First-principles data

Calculations on a Si vacancy near the interface of SiO2 on 4H-SiC(11-20) (0.7 Å into the 4H-SiC from interface 1, at a site bonded to 3 C + 1 O, Fermi level at the VBM of 4H-SiC, against Si) with r2SCAN (remark: one site in one model; a lower electronic state wasn't relaxed; not converged with the cell's size; not checked against measurements) yield a formation energy (charge -4) of 16.30 eV.
With RPBE//rev-vdW-DF2, we obtain for atomic H on RuAl(100), Al termination, precovered by 14.9 Al per nm² (cell cross-section 1.07 nm^2) (remark: the same calculation in rev-vdW-DF2 missed its lab check on clean surfaces; the layer is metastable) a formation energy (against H2(g)) of -0.04 eV and a change in adsorption energy from the clean surface (positive if weaker) of 0.12 eV.
With RPBE//rev-vdW-DF2, we obtain for NH2NH adsorbed on Ir(211) precovered with 9.1 NH per nm² (1.09 nm² cell) (remark: the same calculation in rev-vdW-DF2 missed its lab check on clean surfaces; the layer rearranges into a higher form than its reference, and a lower one may exist) a formation energy (against NH3(g) and H2(g)) of 2.38 eV and a change in adsorption energy from the clean surface (positive if weaker) of 1.33 eV.
Calculations on CH3CH(CH)N adsorbed on Co/Si-terminated CoSi2(110) with optB88-vdW//rev-vdW-DF2 (remark: the same calculation in rev-vdW-DF2 missed its lab check) yield a formation energy (against CH4(g), NH3(g) and H2(g)) of 1.87 eV.
Calculations on a V_Ge center in the near-interface region of SiO2-on-Si0.5Ge0.5(001) with Si0.5Ge0.5 strained in plane to Si (interface 2, 3.3 Å on the Si0.5Ge0.5 side, 2 Ge + 2 Si coordination at the site, E_F = E_V of Si0.5Ge0.5, vs. Ge) with HISS (remark: one site in one model; not converged with the cell's size; not checked against measurements) yield a formation energy (charge +1) of 4.12 eV.
With optB88-vdW//rev-vdW-DF2, we obtain for cyclo[CCH2CH2CHCHCH2CH2CH] on O-precovered Rh(211) (15.0 O per nm²) (cell cross-section 1.07 nm^2) (remark: the same calculation in rev-vdW-DF2 missed its lab check on clean surfaces; the surface itself rearranges; the search may have missed a lower arrangement of the layer) a formation energy (against CH4(g) and H2(g)) of 7.44 eV and a change in adsorption energy from the clean surface (positive if weaker) of 1.54 eV.
With r²SCAN+rVV10//rev-vdW-DF2, we obtain for Al(CH3)Cp adsorbed on Al-terminated NiAl(100) (remark: the same calculation in rev-vdW-DF2 missed its lab check; an adsorbate's ring lies on the surface, and has nearly left its metal) a formation energy (against Al(s), CH4(g) and H2(g)) of 5.15 eV.
With RPBE//rev-vdW-DF2, we obtain for HCO coadsorbed with EtCp on Ru(10-15) (EtCp preadsorbed at 1.8 nm⁻²) (cell cross-section 1.69 nm^2) (remark: the same calculation in rev-vdW-DF2 missed its lab check on clean surfaces) a formation energy (against CH4(g), H2O(g) and H2(g)) of 1.53 eV.
Calculations on SiH2CH3* on Ni/Si-terminated NiSi(111) precovered with 7.8 Ni*/nm² (cell cross-section 1.16 nm^2) with rev-vdW-DF2 (remark: this method missed its lab check on clean surfaces; a bond is so stretched that an adsorbate may be little more than its pieces; an adsorbed state may be short-lived) yield a formation energy (against CH4(g), SiH4(g) and H2(g)) of -1.50 eV and a change in adsorption energy from the clean surface (positive if weaker) of -0.77 eV.
With HSE06, we obtain for substitutional In on the Al site near the amorphous Al2O3/bixbyite In2O3(001) interface (1.4 Å into the amorphous Al2O3 from interface 1, at a site bonded to 4 O, Fermi level at the VBM of bixbyite In2O3, against tetragonal In and fcc Al) (remark: one site in one model; not converged with the cell's size; a hybrid's energy for a metal is a doubtful reference; not checked against measurements) a formation energy (charge 0) of 4.08 eV.
Calculations on SiHI2 adsorbed on Si-terminated NbSi2(10-12) precovered with 16.3 F per nm² (1.53 nm² cell) with optB88-vdW//rev-vdW-DF2 (remark: the same calculation in rev-vdW-DF2 missed its lab check on clean surfaces; the surface itself rearranges; the layer rearranges into a lower form than its reference; the layer has a lower arrangement that the search missed; may include a further rebuilding of the surface) yield a formation energy (against HI(g), SiH4(g) and H2(g)) of -2.46 eV.
With rev-vdW-DF2, we obtain for Ti(CH3) adsorbed on the Al(CH3)-precovered Al-terminated Al3Ti(110) surface (5.7 Al(CH3)/nm²) (cell cross-section 1.4 nm^2) (remark: this method missed its lab check on clean surfaces; the layer has a lower arrangement that the search missed; the search may have missed a lower arrangement of the layer) a formation energy (against Ti(s), CH4(g) and H2(g)) of 0.15 eV and a change in adsorption energy from the clean surface (positive if weaker) of -0.57 eV.
Calculations on CCCHCC adsorbed on Al/Co-terminated CoAl(110) precovered with 5.5 AlCl per nm² (0.91 nm² cell) with rev-vdW-DF2 (remark: this method missed its lab check on clean surfaces) yield a formation energy (against CH4(g) and H2(g)) of 7.87 eV and a change in adsorption energy from the clean surface (positive if weaker) of 0.94 eV.
Calculations on interstitial oxygen in amorphous indium gallium zinc oxide (In:Ga:Zn = 1:3:2) (at a site where it rests at charge 0 as a peroxide ion, with O bonded to Ga at 1.88 Å, Zn at 2.05 Å, and O bonded to Zn at 2.13 Å, In at 2.21 Å, Fermi level at the conduction band minimum, against ½O2) with DD-PBE0 (remark: a learned potential made the glass; not checked against measurements, and a related check on crystals missed; a single hole may be bound too weakly; one site in one model) yield a formation energy (charge -1) of -0.27 eV.
Calculations on an N vacancy near the interface of SiO2 on GaN(1-100) (4.4 Å into the GaN from interface 1, at a site bonded to 4 Ga, Fermi level at the VBM of GaN, against N2 molecules) with HSE06 (remark: one site in one model; not checked against measurements) yield a formation energy (charge +3) of 0.30 eV, a formation energy (charge +2) of 0.73 eV, a formation energy (charge +1) of 1.11 eV, a formation energy (charge 0) of 4.05 eV and a formation energy (charge -1) of 7.14 eV.
Calculations on interstitial O near the interface of Hf0.5Zr0.5O2/SiO2 on Si(001) (0.9 Å into the amorphous SiO2 from interface 1, the upper (001) face of Si against SiO2, bonded to 2 Si at charge +1, bonded to 2 Si at charge -2, Fermi level at the VBM of Si, against O2 molecules) with r2SCAN (remark: one site in one model; its rebonding leaves an atom further out short of a bond; the defect moves or rebonds away from this site; not converged with the cell's size; not checked against measurements) yield a formation energy (charge 0) of -1.63 eV and a formation energy (charge -1) of -1.05 eV.